First-principles data

1. orthorhombic Be2KPH2 [Cmcm]: r²SCAN minimum Be–H interatomic distance 1.51 Å, minimum Be–P interatomic distance 2.16 Å, minimum K–H interatomic distance 3.03 Å
2. orthorhombic Al3Pt4Mg [Pmma]: r²SCAN minimum Pt–Al interatomic distance 2.66 Å, minimum Mg–Pt interatomic distance 2.70 Å
3. hexagonal CoSc6Se2 [P-62m]: r²SCAN minimum Sc–Co interatomic distance 2.58 Å, minimum Sc–Se interatomic distance 2.88 Å
4. Ni9PdPt2 [P4/mmm]: r²SCAN minimum Ni–Pt interatomic distance 2.55 Å, nearest-neighbour Ni–Ni distance 2.56 Å, minimum Ni–Pd interatomic distance 2.56 Å
5. orthorhombic CdSrGe [Pnma]: r²SCAN minimum Cd–Ge interatomic distance 2.80 Å, minimum Sr–Ge interatomic distance 3.27 Å
6. tetragonal RhYGe3 [I4mm]: r²SCAN minimum Rh–Ge interatomic distance 2.36 Å, minimum Y–Ge interatomic distance 3.15 Å
7. monoclinic GaMgCsBr4 [P21/m]: r2SCAN+rVV10 minimum Mg–Br interatomic distance 2.46 Å, minimum Ga–Br interatomic distance 2.83 Å, minimum Cs–Br interatomic distance 3.55 Å
8. Zr2Pd9In [P4/mmm]: r²SCAN minimum Zr–Pd interatomic distance 2.78 Å, nearest-neighbour Pd–Pd distance 2.81 Å, minimum Pd–In interatomic distance 2.83 Å
9. Ho2Ni2Sn [P4/mbm]: r²SCAN nearest-neighbour Ni–Ni distance 2.47 Å, minimum Ho–Ni interatomic distance 2.79 Å, minimum Ni–Sn interatomic distance 2.90 Å
10. AuTeO4 [C2/m]: r²SCAN minimum Te–O interatomic distance 1.88 Å, minimum Au–O interatomic distance 1.97 Å
11. monoclinic MnCsICl6 [C2]: r2SCAN+U+rVV10 minimum Mn–Cl interatomic distance 2.27 Å, minimum I–Cl interatomic distance 2.52 Å, minimum Cs–Cl interatomic distance 3.37 Å
12. monoclinic OsTlHCl6 [Cm]: r2SCAN+rVV10 minimum H–Cl interatomic distance 1.44 Å, minimum Os–Cl interatomic distance 2.32 Å, minimum Tl–Cl interatomic distance 3.20 Å
13. tetragonal Fe5VHf2B2 [P4/mbm]: r²SCAN minimum Fe–B interatomic distance 2.09 Å, minimum V–Fe interatomic distance 2.46 Å, minimum Hf–B interatomic distance 2.52 Å
14. hexagonal Laves phase Os2Tm: r²SCAN nearest-neighbour Os–Os distance 2.54 Å, minimum Tm–Os interatomic distance 3.08 Å
15. trigonal PuRhSrO6 [P-31c]: r²SCAN minimum Rh–O interatomic distance 2.02 Å, minimum Pu–O interatomic distance 2.03 Å, minimum Sr–O interatomic distance 2.50 Å
16. hexagonal Al3Ca3Ba2Ge4 [P-62m]: r²SCAN minimum Al–Ge interatomic distance 2.51 Å, minimum Ca–Ge interatomic distance 3.15 Å, minimum Ba–Al interatomic distance 3.48 Å
17. rhombohedral Zn16CoY2 [R3m]: r²SCAN nearest-neighbour Zn–Zn distance 2.52 Å, minimum Co–Zn interatomic distance 2.53 Å, minimum Y–Co interatomic distance 3.04 Å, minimum Y–Zn interatomic distance 3.07 Å
18. tetragonal Al2Sc2Ge2C [I4/mmm]: r²SCAN minimum Al–C interatomic distance 2.00 Å, minimum Sc–C interatomic distance 2.24 Å, minimum Al–Ge interatomic distance 2.80 Å
19. Ba2AgSi3 [Fmmm]: r²SCAN nearest-neighbour Si–Si distance 2.38 Å, minimum Ag–Si interatomic distance 2.58 Å, minimum Ba–Si interatomic distance 3.42 Å, minimum Ba–Ag interatomic distance 3.52 Å
20. Co2FePdSe6 [R3]: r²SCAN minimum Co–Se interatomic distance 2.38 Å, minimum Fe–Se interatomic distance 2.43 Å, minimum Pd–Se interatomic distance 2.51 Å
21. monoclinic ZnRhMg2 [Pm]: r²SCAN minimum Mg–Zn interatomic distance 2.59 Å, minimum Rh–Zn interatomic distance 2.60 Å, minimum Mg–Rh interatomic distance 2.68 Å
22. orthorhombic GeO [Pca21]: r2SCAN+rVV10 minimum Ge–O interatomic distance 1.92 Å
23. C14H14N2O4 [P-1]: r2SCAN+rVV10 minimum H–O interatomic distance 1.05 Å, minimum C–H interatomic distance 1.08 Å, minimum C–O interatomic distance 1.22 Å, minimum C–N interatomic distance 1.33 Å, nearest-neighbour C–C distance 1.38 Å
24. cubic RuCrV6 [Pm-3]: r²SCAN nearest-neighbour V–V distance 2.35 Å, minimum V–Cr interatomic distance 2.64 Å, minimum V–Ru interatomic distance 2.65 Å